Calculations on BiAs2S4 in P1 with r2SCAN+rVV10 and r2SCAN (remark: signs depend on the cell's orientation) yield a piezoelectric strain tensor component d11 of -17.3 pC/N, a piezoelectric strain tensor component d12 of -6.0 pC/N, a piezoelectric strain tensor component d13 of 29.6 pC/N, a piezoelectric strain tensor component d14 of -0.4 pC/N, a piezoelectric strain tensor component d15 of -61.4 pC/N and a piezoelectric strain tensor component d16 of -49.2 pC/N. Calculations on wurtzite GaN in P63mc with r2SCAN meta-GGA (remark: signs depend on the cell's orientation) yield a piezoelectric strain tensor component d15 of -3.0 pC/N, a piezoelectric strain tensor component d31 of -1.3 pC/N and a piezoelectric strain tensor component d33 of 2.5 pC/N. When it is measured, the piezoelectric coefficient d15 is 3.1 pC/N, the piezoelectric coefficient d31 is -1.9 pC/N (298 K) and the piezoelectric coefficient d33 is 3.7 pC/N (wurtzite). Calculations on Cu2C5NH4SCl in Pc with r2SCAN meta-GGA (remark: signs depend on the cell's orientation) yield a piezoelectric strain tensor component d11 of 9.9 pC/N, a piezoelectric strain tensor component d12 of -3.1 pC/N, a piezoelectric strain tensor component d13 of -0.3 pC/N, a piezoelectric strain tensor component d15 of 4.9 pC/N, a piezoelectric strain tensor component d24 of 0.4 pC/N and a piezoelectric strain tensor component d26 of -0.5 pC/N. Calculations on K2VO(P2O7) in P4bm with r2SCAN+U and HSE06 (remark: signs depend on the cell's orientation) yield a piezoelectric strain tensor component d15 of 12.1 pC/N, a piezoelectric strain tensor component d31 of -0.6 pC/N and a piezoelectric strain tensor component d33 of 5.7 pC/N. Calculations on wurtz-stannite AgCd2GaSe4 with r2SCAN+rVV10 and r2SCAN (remark: signs depend on the cell's orientation) yield a piezoelectric strain tensor component d15 of 10.7 pC/N, a piezoelectric strain tensor component d24 of 10.9 pC/N, a piezoelectric strain tensor component d31 of 3.2 pC/N, a piezoelectric strain tensor component d32 of 4.2 pC/N and a piezoelectric strain tensor component d33 of -6.4 pC/N. With r2SCAN meta-GGA, we obtain for γ-calcium metaphosphate (remark: signs depend on the cell's orientation) a piezoelectric strain tensor component d31 of -2.1 pC/N, a piezoelectric strain tensor component d32 of 2.1 pC/N, a piezoelectric strain tensor component d33 of 0.0 pC/N and a piezoelectric strain tensor component d35 of 2.1 pC/N. With r2SCAN meta-GGA, we obtain for cristobalite-type BAsO4 in I-4 (remark: signs depend on the cell's orientation) a piezoelectric strain tensor component d14 of 1.5 pC/N, a piezoelectric strain tensor component d15 of 3.0 pC/N, a piezoelectric strain tensor component d31 of 2.9 pC/N and a piezoelectric strain tensor component d36 of 10.2 pC/N. With r2SCAN meta-GGA, we obtain for ScSnTaO6 in P42nm (remark: signs depend on the cell's orientation) a piezoelectric strain tensor component d15 of 2.3 pC/N, a piezoelectric strain tensor component d31 of 1.1 pC/N and a piezoelectric strain tensor component d33 of -0.5 pC/N.